[RPBE] Sr2HfRuO6 [I4/m]: computed band gap = 0.0 eV
[AM05] LaOH [Fddd, #70], at 9 GPa: computed band gap = 1.9 eV
[DFT (PBEsol)] vanadium aluminium carbide MAX phase, +2.4% uniaxial strain along [11-20], other dimensions held: density of states within about 0.2 eV of the Fermi level = 0.573 states/eV per atom, energy relative to the unstrained cell = 6.904 meV/atom, uniaxial stress, positive in tension = 8.041 GPa
[DFT (PBEsol)] Ti2TaRu3 [P4/mmm, #123]: density = 11.02 g/cm³, mean distance to the nearest neighbour = 2.654 Å, lattice constant a = 3.071 Å, lattice constant c = 9.262 Å, mean distance from the Ta site to its 14 nearest neighbours = 2.868 Å
[DFT (PBEsol)] TaVN [P4/nmm]: formation energy = -1.0 eV per atom
[DFT (PBE)] Pt2Au [P-3m1, #164]: density = 19.92 g/cm³, mean distance to the nearest neighbour = 2.822 Å, lattice constant a = 2.828 Å, lattice constant c = 7.064 Å, mean distance from the Au site to its 12 nearest neighbours = 2.859 Å
[DFT (PBE)] In4ScAl3N8 [Cm, #8]: electron effective mass = 0.17 electron masses
[SCAN] Ta2Te3Se [P3m1, #156]: density of states at the Fermi level = 0.813 states/eV per atom
[r2SCAN meta-GGA] Al2YLuO6 [Pm, #6] (remark: doubtful: it includes the strain energy of another functional's geometry): formation energy = -3.6 eV per atom
[SevenNet-0 (machine-learned potential)] Li3Co2AuO6 [C2/m, #12] (remark: doubtful: it relaxed to a cell whose proportions differ from the given one's by over 8%): shear modulus (Hill average) = 35.23 GPa, Young's modulus (Hill average) = 92.02 GPa
[r2SCAN meta-GGA] LaCu2Si2 [I4/mmm, #139], +4.5% uniaxial strain along [110], other dimensions held: density of states within about 0.2 eV of the Fermi level = 0.286 states/eV per atom, uniaxial stress, positive in tension = 7.093 GPa
[DFT (PBE)] HfNiP [Pnma, #62]: largest spin moment on one atom = 0.000 μB
[MACE-MPA-0 (machine-learned potential)] SrPbNb2O6 [P4/mmm, #123]: lowest optical phonon at the zone centre (negative if imaginary) = 24.31 cm⁻¹
[LAK] diamond cubic elemental silicon [Fd-3m, #227]: computed band gap = 1.2 eV; vs experimental value: band gap = 1.11 eV (298 K)
[DFT (PBE)] ZrNiAuIn [P4mm, #99]: volume = 19 Å³ per atom
[MACE-MPA-0 (machine-learned potential)] Mg2GeO4 [P-3m1], +1% biaxial strain in the (0001) plane, other dimensions held: energy relative to the unstrained cell = 1.587 meV/atom, mean in-plane stress, positive in tension = 2.184 GPa
[SevenNet-l3i5 (machine-learned potential)] ZrTaNb2N4 [Pmm2], +2.4% biaxial strain in the (001) plane, other dimensions held: energy relative to the unstrained cell = 25.69 meV/atom, mean in-plane stress, positive in tension = 14.66 GPa
[WC] sphalerite-type cadmium(II) selenide: computed smallest direct gap = 0.454 eV; vs experimental value: band gap = 1.7 eV (zincblende, 300 K)
[DFT (PBEsol)] octalithium stannate (Li8SnO6) [R-3, #148], +2% biaxial strain in the (10-10) plane, other dimensions held: electron effective mass = 0.57 electron masses
[HSE06+D3(BJ)] CdGeCl6, 2D sheet, on the lattice of CdSiCl6: computed band gap = 3.9 eV
[optB88-vdW] InAlAsBi [P3m1]: bulk modulus = 42 GPa
[PBE+D3(BJ)] HfSn2S5Se [P3m1, #156]: electron effective mass = 0.48 electron masses
[DFT (PBEsol)] Ta2CS [Amm2, #38], +1.6% biaxial strain in the (001) plane: volume = 14 Å³ per atom
[DFT-LDA] InAl5N6 [P3m1, #156], at 20 GPa: computed band gap = 1.6 eV